Task: estimate the HSE06@PBE result for tetragonal SnZr₂SiO₈ (P-42m, No. 111) (7.5 GPa).
Answer: calculated VBM–CBM gap 4.83 eV